Compound, Symmetry, System, Theory, Remark, ²⁷Al isotropic hyperfine coupling constant [MHz], Axial hyperfine coupling constant b of ²⁷Al with A∥ = a + 2b [MHz]
theta-Al2O3, No. 12, "aluminum–oxygen divacancy (Va_Al–Va_O), charge +2, spin 3/2, on the Al site with 4 O at a mean 1.77 Å and the O site with 3 Al at a mean 1.83 Å, about Cs symmetry, nucleus: Al with 6 O at 1.85 to 2.02 Å, 1.91 Å from the atom with the most spin, mean of 2 alike", HSE06 hybrid DFT, the ground state is unsure; the isotropic part lacks core polarization, -7.90, 0.41